Simulation summary

orthorhombic RuCaGe [Pnma] was studied in DFT (r2SCAN), where its energy of formation equals -0.48 eV per atom.
rhombohedral Be9Ni8Lu2 [R-3m] was studied in DFT (r2SCAN), where its energy of formation equals -0.34 eV per atom.
RbLuO2 [R-3m] was studied in DFT (r2SCAN), where its energy of formation equals -2.94 eV per atom.
Within DFT (PBE), hexagonal Be2W [P6/mmm] is found to have an energy of formation of -0.12 eV per atom.
monoclinic Mn2NaF7 [C2/c] was studied in DFT (PBE), where its energy of formation equals -2.52 eV per atom.
RbZnGa2As3 [Immm] was studied in r2SCAN+rVV10, where its energy of formation equals -0.37 eV per atom.
Within DFT (r2SCAN), MnFeSn4 [I422] is found to have an energy of formation of 0.07 eV per atom.
Within r2SCAN+rVV10, tetragonal AuNO3 [I-42m] is found to have an energy of formation of -0.07 eV per atom.
Within HSEsol, tetragonal CuAgCs2Br6 [I4/mmm] is found to have an energy of formation of -1.03 eV per atom.
tetragonal Co2EuP2 [I4/mmm] was studied in DFT (r2SCAN), where its energy of formation equals -0.91 eV per atom.
Within r2SCAN+U, LiCuVF7 [P-1] is found to have an energy of formation of -2.70 eV per atom.
tetragonal InBa3S4Cl [I4/mcm] was studied in DFT (r2SCAN), where its energy of formation equals -2.11 eV per atom.